Calculated properties

At the DFT (r2SCAN) level, the Zn2C (001) surface in P42/mnm (d_slab = 8.2 Å) shows a surface formation energy of 1.51 J m-2.

According to DFT (PBEsol), Hf2ZrN2 in P2/m has an E_f of -1.58 eV atom⁻¹.

According to DFT (r2SCAN), the (010) surface of In5P3As2 in Cm (8.6 Å film) has an E_vac − E_VBM of 5.34 eV.

According to DFT (PBE), HgCdTe2 in P-4m2 has an elastic stiffness constant C44 of 21.31 GPa, a ν (Hill average) of 0.336, a polycrystalline longitudinal elastic wave velocity vl of 3.076 km s⁻¹, a polycrystalline shear wave velocity of 1.529 km s⁻¹ and a ΘD (elastic) of 155.0 K.

At the MACE-MPA-0 (machine-learned potential) level, Ti2N2O in Cmc21 (remark: without LO-TO splitting) shows a top zone-centre optical mode of 743 1/cm.

According to r2SCAN+D3(BJ), neutral Al on the S site in ordered AlSe0.75S0.25 in Cm (32-atom simulation cell) has a mean radial displacement of the defect's first coordination shell (positive outward) of 0.378 Å and a displacement d_max of the most displaced host atom of 0.541 Å.

At the revPBE+D3 level, a sheet of In2S3 in R-3m (2 layers) shows an E_vac − E_VBM of 6.60 eV.

At the PBE+D3 level, quartz (SiO2) in P3221 (remark: doubtful: it includes the strain energy of another functional's geometry) shows an E_f of -2.73 eV atom⁻¹. As measured, it has a formation enthalpy of -910.94 kJ/mol, or -3.1471 eV/atom (alpha, 298 K).